Computed values

With r2SCAN meta-GGA, we obtain for Li(i) migration in RuSi (ruthenium monosilicide) (space group Pm-3m) a magnetic moment of Li (in the lowest state) of 0 μB, a relaxation volume (in the lowest state) of 19.1 Å³, a shortest Li-Si distance (in the lowest state) of 2.10 Å and a shortest Li-Ru distance (in the lowest state) of 2.37 Å.